{"compound": "aqueous [Fe(C6H4N3)(H2O)5]⁺", "system": "octahedral, quintet, ligand bound by 1 ring N; ligand, in any protonation state: benzotriazole", "method": "ωB97M-V/SMD//B3LYP-D4 with no outer waters", "Wiberg bond order of the Fe–N(ring) bond": 0.21, "min. Fe–O(aqua) Wiberg bond order (WBO)": 0.15, "WBI_max(Fe–OH₂)": 0.17}
{"compound": "aqueous species Fe(C₃H₄N₂)(OH)(H₂O)₄²⁺", "system": "octahedral, sextet, ligand bound by 1 ring N, protonated at ring N; ligand, in any protonation state: pyrazole", "method": "ωB97M-V/SMD//B3LYP-D4 with no outer waters", "Wiberg bond order of the Fe–N(ring) bond": 0.30, "Wiberg bond index (WBI) between Fe and the hydroxo ligand": 0.70, "min. Fe–O(aqua) Wiberg bond order (WBO)": 0.15, "WBI_max(Fe–OH₂)": 0.21}